Simulation summary

Task: estimate the r²SCAN+rVV10 result for rhombohedral CoI₃ (R3̄, rhombohedral) (6 GPa).
Answer: lattice constant a 6.391 Å, lattice constant c 17.73 Å, density 6.983 g/cm³, mean distance to the nearest neighbour 2.541 Å, shortest distance from I to its first shell of neighbours 2.541 Å and longest distance from I to its first shell of neighbours 2.547 Å

Task: estimate the MACE-MPA-0 (machine-learned potential) result for SrPdH6 (R-3m) (-0.75% uniaxial strain along [0001]).
Answer: volume 10.4 Å³/atom

Q: What does GGA-PBEsol give for tetragonal Cs₂F₄Zn (I4/mmm, tetragonal)?
A: The static dielectric constant is 8.3.

Task: estimate the PET-OMat-S (machine-learned potential) result for tetragonal AlCu₂LaMg (I4̄m2, tetragonal).
Answer: formation energy -0.26 eV/atom

Task: estimate the PET-OMAD-S (machine-learned potential) result for trigonal HgMgS₂ (P3m1, trigonal).
Answer: volume 23.9 Å³/atom

Task: estimate the r²SCAN result for monoclinic I₄InK₂Na (P2/m, monoclinic).
Answer: volume 41.7 Å³/atom

Task: estimate the HISS+SOC result for NbPt3S8 (P-3m1).
Answer: computed band gap 0.00 eV

Task: estimate the DFT-LDA result for orthorhombic HgMg₂Se₂Te₂Zn (Pmm2, orthorhombic).
Answer: transverse speed of sound in a polycrystal 1.736 km/s and elastic Debye temperature 191.7 K

Task: estimate the GGA-PBEsol result for rhombohedral AsLaNZn (R3m, rhombohedral).
Answer: lowest optical phonon at the zone centre (negative if imaginary) 85.45 cm⁻¹, resistivity from phonons at 300 K (in the basal plane) 62.99 μΩ cm, resistivity from phonons at 300 K (along c) 94.32 μΩ cm, electron-phonon coupling constant λ 0.620 and electrons' mean free path at 300 K 2.762 nm

Q: What does r²SCAN give for tetragonal CGe₂Sn₃ (I4̄m2, tetragonal)?
A: The lowest optical phonon at the zone centre (negative if imaginary) is 51.89 cm⁻¹.

Task: estimate the DFT-LDA result for Mg2ZnCd2S5 (Imm2).
Answer: mean electron effective mass 0.18 m_e

Task: estimate the PET-OMAD-S (machine-learned potential) result for orthorhombic Al₅Mo₃ (Cmmm, orthorhombic) (remark: without LO-TO splitting).
Answer: highest zone-center phonon frequency 411 cm-1

Q: What does GGA-PBEsol give for tetragonal FeIr₃ (P4/mmm, tetragonal) (+3.6% (110) biaxial strain, out-of-plane dimension fixed)?
A: The mean distance to the nearest neighbour is 2.665 Å, the shortest distance from Fe to its first shell of neighbours is 2.665 Å and the longest distance from Fe to its first shell of neighbours is 2.761 Å.

Q: What does HSE give for cubic PbRhTa (F4̄3m, cubic)?
A: The computed smallest direct gap is 2.101 eV.

Task: estimate the BEEF-vdW result for quaternary Heusler CoFeMnSi.
Answer: formation energy -0.39 eV/atom

Task: estimate the MACE-MPA-0 (machine-learned potential) result for tetragonal AlNSc₂Zr (P4/mmm, tetragonal).
Answer: formation energy -1.06 eV/atom

Task: estimate the r²SCAN result for trigonal MgS₄Se₂Zn₅ (P3m1, trigonal).
Answer: mean electron effective mass 0.19 m_e

Task: estimate the SCAN+rVV10 result for monoclinic AsBa₂Ca₂Li₄Sb₃ (Cm, monoclinic) (remark: doubtful: it includes the strain energy of another functional's geometry).
Answer: energy of mixing from Li2BaCaAs2 and Li2BaCaSb2 in the P-3m1 structure 11.58 meV/atom

Task: estimate the PET-OMat-S (machine-learned potential) result for MoGaB4 (Immm).
Answer: lowest optical phonon at the zone centre (negative if imaginary) 86.30 cm⁻¹

Q: What does DFT-LDA give for rhombohedral graphite (C) (R-3m) (at 3 GPa)?
A: The lowest optical phonon at the zone centre (negative if imaginary) is 818.0 cm⁻¹.

Task: estimate the SevenNet-l3i5 (machine-learned potential) result for monoclinic AlGaI₈Li₂ (C2, monoclinic).
Answer: volume 44.6 Å³/atom

Task: estimate the GGA-PBEsol result for tetragonal AsBaClMg (P4/nmm, tetragonal).
Answer: static dielectric constant 15.6

Q: What does DD-RSH-CAM give for rhombohedral NiO₃Si (R3̄, rhombohedral) (-1.5% [0001] uniaxial strain)?
A: The largest spin moment on one atom is 1.838 μB.

Task: estimate the rSCAN result for BaMgTl3 (I-4m2) (remark: doubtful: it includes the strain energy of another functional's geometry).
Answer: formation energy -0.32 eV/atom

Task: estimate the HSE result for rhombohedral Pb₅S₄Te (R3̄m, rhombohedral).
Answer: formation energy -0.54 eV/atom

Task: estimate the HSE result for tetragonal Al₃N₂P (I4̄m2, tetragonal) (with the lattice vectors of Ga₃N₂P) (remark: without LO-TO splitting).
Answer: highest zone-center phonon frequency 646 cm-1

Q: What does GGA-PBEsol give for hexagonal AsLi₆P (P6̄m2, hexagonal) (SL with (m, n) = (1, 1))?
A: The volume is 15.0 Å³/atom.

Q: What does GGA-PBEsol give for BaSr2As2 (P-3m1)?
A: The shear modulus (Hill average) is 14.95 GPa, the Young's modulus (Hill average) is 38.64 GPa, the elastic constant C11 is 59.74 GPa, the elastic constant C12 is 28.95 GPa, the elastic constant C13 is 26.65 GPa and the elastic constant C33 is 27.49 GPa.

Q: What does HSE06+D3 give for rhombohedral Al₂Br₆Pb (R3, rhombohedral) (with the lattice vectors of Ga₂PbBr₆)?
A: The computed band gap is 3.29 eV.

Q: What does SG4 give for hexagonal Ca₂GeSiZn₂ (P6̄m2, hexagonal)?
A: The density of states within about 0.2 eV of the Fermi level is 0.202 states/eV per atom.

Q: What does r²SCAN give for InGa2AlAs4 (R3m) (remark: without LO-TO splitting)?
A: The highest zone-center phonon frequency is 368 cm-1.

Task: estimate the r²SCAN+SOC result for LaTiPd2 (P4/mmm).
Answer: formation energy -0.59 eV/atom